{"compound": "FeNiP", "space_group": "P6̄2m, No. 189", "method": "LDA+SOC", "density of states within about 0.2 eV of the Fermi level [states/eV per atom]": 0.708, "largest spin moment on one atom [μB]": 1.297, "largest orbital moment on one atom, in size [μB]": 0.035}
{"compound": "In₃P₂", "space_group": "R3̄m, No. 166", "method": "r2SCAN meta-GGA", "density of states within about 0.2 eV of the Fermi level [states/eV per atom]": 0.217}
{"compound": "La₂InSi", "space_group": "Amm2, No. 38", "method": "HSE12", "density of states within about 0.2 eV of the Fermi level [states/eV per atom]": 0.736, "mean Fermi velocity [10⁵ m/s]": 3.034}
{"compound": "YZrF₆", "space_group": "Fm3̄m, No. 225", "system": "+1% uniaxial strain along [110]", "method": "DFT-LDA", "density of states within about 0.2 eV of the Fermi level [states/eV per atom]": 0.878}
{"compound": "Ti₃Ag₂Ga", "space_group": "P4/mmm, No. 123", "method": "HSE06 hybrid DFT", "density of states within about 0.2 eV of the Fermi level [states/eV per atom]": 0.799}
{"compound": "AlCoRhNi", "space_group": "Pmmm, No. 47", "method": "GGA-PBEsol", "density of states within about 0.2 eV of the Fermi level [states/eV per atom]": 1.316, "mean Fermi velocity [10⁵ m/s]": 2.203, "spin polarisation near the Fermi level [%]": -41.80, "shear modulus (Hill average) [GPa]": 71.02, "Young's modulus (Hill average) [GPa]": 190.6, "largest spin moment on one atom [μB]": 1.432}
{"compound": "ZrPdP", "space_group": "P6̄2m, No. 189", "method": "r2SCAN+rVV10", "density of states within about 0.2 eV of the Fermi level [states/eV per atom]": 0.648}
{"compound": "cubic perovskite BaNbO3", "space_group": "Pm-3m", "method": "HSEsol", "density of states within about 0.2 eV of the Fermi level [states/eV per atom]": 0.175}
{"compound": "ScAgCuSi", "space_group": "F-43m", "system": "on the lattice of ScAgCuAl", "method": "DFT-LDA", "density of states within about 0.2 eV of the Fermi level [states/eV per atom]": 0.310, "mean Fermi velocity [10⁵ m/s]": 7.465}
{"compound": "Zn2C", "space_group": "P-3m1", "method": "WC", "density of states within about 0.2 eV of the Fermi level [states/eV per atom]": 0.299, "mean Fermi velocity [10⁵ m/s]": 7.899}
{"compound": "Rh₃In", "space_group": "P6₃/mmc, No. 194", "method": "GGA-PBEsol", "density of states within about 0.2 eV of the Fermi level [states/eV per atom]": 0.795}
{"compound": "Pt₆Al₂B", "space_group": "Fm3̄m, No. 225", "system": "on the lattice of Rh6Al2B", "method": "rev-vdW-DF2", "density of states within about 0.2 eV of the Fermi level [states/eV per atom]": 0.428}
{"compound": "Ti4VC4", "space_group": "I4/m", "system": "on the lattice of Ti4HfC4", "method": "r2SCAN meta-GGA", "density of states within about 0.2 eV of the Fermi level [states/eV per atom]": 0.528}
{"compound": "Mg3PtSi3Ge2", "space_group": "P-62m", "method": "r2SCAN+rVV10", "density of states within about 0.2 eV of the Fermi level [states/eV per atom]": 0.283}
{"compound": "Mg₃SnSe₄", "space_group": "P4/mmm, No. 123", "system": "on the lattice of Mg3SnS4", "method": "DFT-LDA", "density of states within about 0.2 eV of the Fermi level [states/eV per atom]": 0.034}
{"compound": "In₂Te", "space_group": "Cmcm, No. 63", "system": "-1% biaxial strain in the (100) plane", "method": "vdW-DF-cx", "density of states within about 0.2 eV of the Fermi level [states/eV per atom]": 0.400, "energy relative to the unstrained cell [meV/atom]": 0.850, "mean in-plane stress, positive in tension [GPa]": -0.490}